DFT results

Q: What does DFT-r2SCAN give for AuTiGeSi in P4/nmm, #129 (remark: doubtful: two programs disagree under PBEsol)?
A: The extinction coefficient at 589 nm is 3.942.

Task: estimate the DFT-r2SCAN result for CuCo4Nb in F-43m, #216 (remark: doubtful: two programs disagree under PBEsol).
Answer: extinction coefficient at 589 nm 3.772 and extinction coefficient at 193 nm 2.170

Q: What does DFT-PBEsol give for InCr4 in I4/m, #87 (remark: not the ground state; doubtful: two programs disagree under PBEsol)?
A: The extinction coefficient at 589 nm is 4.490.

Task: estimate the DFT-PBEsol result for WTaHf2Si2 in Pmn21, #31 (superlattice period 2 + 2) (remark: doubtful: two programs disagree under PBEsol).
Answer: extinction coefficient at 589 nm 2.886

Q: What does r²SCAN+D4 give for Bi2Cd2SrBaH2 in P4mm, #99 (superlattice period 1 + 1) (remark: doubtful)?
A: The extinction coefficient at 589 nm is 1.310.

Q: What does DFT-PBEsol give for SnW3 in Pm-3n, #223 (remark: doubtful: two programs disagree under PBEsol)?
A: The extinction coefficient at 589 nm is 3.154.

Q: What does DFT-r2SCAN give for Cr2CN in P-6m2 (1 + 1 superlattice) (remark: doubtful: two programs disagree under PBEsol)?
A: The extinction coefficient at 589 nm is 4.283.

Q: What does DFT-r2SCAN give for Zr3Sn in P63/mmc (remark: doubtful: two programs disagree under PBEsol)?
A: The extinction coefficient at 589 nm is 3.217.

Task: estimate the DFT-r2SCAN result for MnTaO2F4 in P4/mmm, #123 (superlattice period 1 + 1) (remark: doubtful: two programs disagree under PBEsol).
Answer: extinction coefficient at 589 nm 0.297

Task: estimate the DFT-r2SCAN result for Ga2In2AsPSb2 in P2, #3 (superlattice period 2 + 2).
Answer: extinction coefficient at 589 nm 0.971 and refractive index at 193 nm 1.019

Q: What does DFT-PBEsol give for GaTa3 in Cmcm, #63 (remark: doubtful: two programs disagree under PBEsol)?
A: The extinction coefficient at 589 nm is 3.120 and the extinction coefficient at 193 nm is 2.421.